NiPt2Zn (#123) by r2SCAN -> computed bandgap 0.0 eV
Mo3Se2S4 (#38), gap: HSE06, wavelength: 589, thickness: 500 by r2SCAN -> computed E_P at the smallest direct gap 2.36 eV
KBa2NH2 (#166) by G0W0@r²SCAN (with r²SCAN's spin-orbit coupling added) -> computed smallest direct gap from G0W0 with spin-orbit coupling 2.85 eV, lowest direct bandgap relative to the fundamental bandgap (one-shot GW with spin-orbit interaction) 0.05 eV
PbGe2Br3Cl3 (#1) by optB86b-vdW -> net magnetization 0.0 μB per atom
Ge(TeO3)2 (P21) by r2SCAN -> formation energy from the elements -1.3 eV/atom
TiOsS (#216) by PBEsol -> net magnetization 0.0 μB per atom
LiWO2N (#9) by r²SCAN+rVV10 -> computed bandgap 1.9 eV
BaAu2O4 (#88) by r2SCAN -> crystal density 9.19 g/cc, energy above the lowest-energy combination of other phases -227 meV atom⁻¹, cohesive energy 4.11 eV/atom
barium titanium sulfide (#36) by r2SCAN -> formation energy from the elements -1.9 eV/atom
scheelite-type hafnium silicate (#88) by r2SCAN -> optical dielectric constant 4.02, frequency of the lowest-lying optic mode at the zone centre 151 cm⁻¹, maximum zone-center phonon frequency with LO-TO splitting 1026 cm⁻¹, mean polar phonon frequency 275 cm⁻¹ [experimental value: HfSiO4 (phase not stated): electronic permittivity 3.8]
BiInSe2S (#160) by HSE06+D3 -> formation energy from the elements -0.5 eV/atom
YZn2 (#74) by r²SCAN+rVV10 -> cell volume per atom 19 Å³ per atom
SrB2S4 (#148) by r2SCAN (remark: with a line 95% as strong at 329 cm⁻¹) -> Raman shift of the strongest line from 120 to 400 cm⁻¹ 144 cm⁻¹
NaAgY2S4 (#74) by r2SCAN -> formation energy from the elements -1.8 eV/atom
CuAlCl4 (P-42c) by rev-vdW-DF2 -> formation energy from the elements -1.3 eV/atom
AcNiSn2 (#63) by r2SCAN -> energy above the lowest-energy combination of other phases -32 meV atom⁻¹, N(E_F) 0.45 per eV per atom